Calculated properties

With DFT-r2SCAN, we obtain for BaIn2Ge6As2 (P-3m1) a net spin moment of 0.00 μB per atom.